Computed values

Crystal  Case  Functional  Remark  Thermochemical threshold energy at 0 K [eV]
the gas-phase ion-pair formation e⁻ + GaH(NH2) → GaH⁺ + NH2⁻ + e⁻  -  ωB97M-V//ωB97X-D3(BJ)  not checked against measurements  9.89
dissociation of an isolated SeCl2 molecule into SeCl and Cl⁻ upon capture of a free electron  -  PBE0-D3(BJ)//ωB97X-D3(BJ)  not checked against measurements  -1.01
the gas-phase ion-pair formation e⁻ + [CuBr]2 → CuBr⁺ + CuBr⁻ + e⁻  -  r²SCAN-D4//ωB97X-D3(BJ)  not checked against measurements  10.28
dissociative attachment of a free electron to ZnFCl (gas phase, products ZnF⁻ and Cl)  -  PBE0-D3(BJ)//ωB97X-D3(BJ)  not checked against measurements  2.43
reaction AsClBr2(g) + e⁻ → AsClBr⁺(g) + Br(g) + 2e⁻  -  ωB97M-V//ωB97X-D3(BJ)  not checked against measurements  10.97
gas-phase ion-pair formation e⁻ + Ta(NtBu)H → Ta(NtBu)⁺ + H⁻ + e⁻  -  CCSD(T)//ωB97X-D3(BJ)  not checked against measurements; a ground state's spin is unsure; lacks the spin-orbit correction  8.71
electron-induced loss of a singly charged iodine cation from gas-phase NiHI leaving neutral NiH and 2 free electrons  -  B2GP-PLYP-D3(BJ)//ωB97X-D3(BJ)  not checked against measurements; includes a large, rough spin-orbit shift; spin-contaminated  12.85
dissociation of an isolated CH2ClCH2Cl molecule into CH2ClCH2 and Cl⁻ upon capture of a free electron  parent molecule: 1,2-dichloroethane  CCSD(T)//ωB97X-D3(BJ)  not checked against measurements  0.01
gas-phase ion-pair formation e⁻ + As(iPr)Cl2 → As(iPr)Cl⁺ + Cl⁻ + e⁻  -  CCSD(T)//ωB97X-D3(BJ)  not checked against measurements  7.76
the gas-phase dissociative electron attachment e⁻ + MeOH → CH3 + OH⁻  parent molecule: methanol  CCSD(T)//ωB97X-D3(BJ)  not checked against measurements  2.08
the gas-phase ion-pair formation e⁻ + TaF3(NH2) → TaF3⁺ + NH2⁻ + e⁻  -  r²SCAN-D4//ωB97X-D3(BJ)  not checked against measurements  11.28
dissociative attachment of a free electron to SiFI3 (gas phase, products SiI3⁻ and F)  -  PBE0-D3(BJ)//ωB97X-D3(BJ)  not checked against measurements  2.75
gas-phase dissociative ionization e⁻ + Ti(C5Me5) → Ti + C5Me5⁺ + 2 e⁻  -  r²SCAN-D4//ωB97X-D3(BJ)  not checked against measurements; a ground state's spin is unsure  10.43
gas-phase dissociative electron attachment e⁻ + SiF3(NEtMe) → SiF2(NEtMe)⁻ + F  -  CCSD(T)//ωB97X-D3(BJ)  not checked against measurements  5.26
gas-phase dissociative ionization e⁻ + c-C4H2F6 → C4HF6⁺ (SMILES FC1(F)[CH]C(F)(F)C1(F)F) (rearranged) + H + 2 e⁻  parent molecule: 1,1,2,2,3,3-hexafluorocyclobutane  ωB97M-V//ωB97X-D3(BJ)  -  12.82
the gas-phase dissociative electron attachment e⁻ + Mg(OH)(OEt) → Mg(OEt)⁻ + OH  -  r²SCAN-D4//ωB97X-D3(BJ)  not checked against measurements  3.33
gas-phase dissociative ionization e⁻ + GeH2(OMe2) → GeH2 + Me2O⁺ + 2 e⁻  -  PBE0-D3(BJ)//ωB97X-D3(BJ)  not checked against measurements  10.28
gas-phase dissociative ionization e⁻ + EtC≡CEt → CH3CH2CCCH2⁺ + CH3 + 2 e⁻  parent molecule: 3-hexyne  PBE0-D3(BJ)//ωB97X-D3(BJ)  -  10.90
gas-phase dissociative electron attachment e⁻ + In(vinyl) → In⁻ + C2H3  -  B2GP-PLYP-D3(BJ)//ωB97X-D3(BJ)  not checked against measurements; an atom's spin-orbit lowering may be too small  2.39
reaction C2H3(g) + e⁻ → CH2(g) + CH⁻(g)  parent molecule: vinyl radical  PBE0-D3(BJ)//ωB97X-D3(BJ)  not checked against measurements  5.78
gas-phase dissociative ionization e⁻ + SnCl2(thf) → SnCl(thf) + Cl⁺ + 2 e⁻  thf: tetrahydrofuran  r²SCAN-D4//ωB97X-D3(BJ)  not checked against measurements  17.19
polar dissociation of an isolated GeOI molecule to GeI⁺ and O⁻ by electron impact  -  r²SCAN-D4//ωB97X-D3(BJ)  not checked against measurements  10.19
dissociative attachment of a free electron to an isolated ZnH molecule producing Zn and H⁻  -  CCSD(T)//ωB97X-D3(BJ)  not checked against measurements  0.12
dissociative attachment of a free electron to IrH2F (gas phase, products IrH2⁻ and F)  -  B2GP-PLYP-D3(BJ)//ωB97X-D3(BJ)  not checked against measurements; a ground state's spin is unsure  2.96